Compound	Symmetry	Case	Method	Remark	Result
TiMoN2	P63/mmc	-	DFT-r2SCAN	the crystal is unstable	energy release (−ΔE) on reactive uptake of O2 11.23 eV per molecule
AgSbS	Pnma	-	r2SCAN+rVV10	the crystal is unstable	energy release (−ΔE) on reactive uptake of O2 5.74 eV per molecule
GaAl3Sb4	P-43m	-	HSEsol	-	energy release (−ΔE) on reactive uptake of O2 10.19 eV per molecule
Cd4TeSeS2	I-4	-	r2SCAN+rVV10	the crystal is unstable	energy release (−ΔE) on reactive uptake of O2 4.00 eV per molecule
Sc2SiSe	I41/amd	-	r2SCAN+rVV10	the crystal is unstable	energy release (−ΔE) on reactive uptake of O2 13.10 eV per molecule
AgCuGa2Te2Se2	C2	-	r2SCAN+rVV10	the crystal is unstable	energy release (−ΔE) on reactive uptake of O2 6.08 eV per molecule
Co2Ni5	C2/m	species: O2	DFT-r2SCAN	-	energy release (−ΔE) on reactive uptake of O2 4.71 eV per molecule; first-step gravimetric O2 capacity 7.1 %
GaAlSb2	R3m	-	HSEsol	-	energy release (−ΔE) on reactive uptake of O2 10.20 eV per molecule
IrSbS	Pca21	-	r2SCAN+rVV10	-	energy release (−ΔE) on reactive uptake of O2 3.78 eV per molecule; first-step gravimetric O2 capacity 9.2 %
Ag3HfTe4	P-43m	-	r2SCAN+rVV10	the crystal is unstable	energy release (−ΔE) on reactive uptake of O2 10.20 eV per molecule
RbCu2S3	Cmcm	-	r2SCANh	the crystal is unstable	energy release (−ΔE) on reactive uptake of O2 5.87 eV per molecule
MgCdSeS	P3m1	-	r2SCAN+rVV10	the crystal is unstable	energy release (−ΔE) on reactive uptake of O2 6.06 eV per molecule
CuAlTeS	I212121	-	r2SCAN+rVV10	the crystal is unstable	energy release (−ΔE) on reactive uptake of O2 12.29 eV per molecule
Ag3AsSe3	R3c	-	DFT-r2SCAN	the crystal is unstable	energy release (−ΔE) on reactive uptake of O2 3.81 eV per molecule
NaMgAs	P4/nmm	-	DFT-r2SCAN	-	energy release (−ΔE) on reactive uptake of O2 9.20 eV per molecule; first-step gravimetric O2 capacity 13.1 %
CdP4	P21/c	-	DFT-r2SCAN	-	energy release (−ΔE) on reactive uptake of O2 6.29 eV per molecule; first-step gravimetric O2 capacity 40.6 %
Rb2PbS2	P21/c	-	r2SCANh	-	energy release (−ΔE) on reactive uptake of O2 5.25 eV per molecule; first-step gravimetric O2 capacity 7.2 %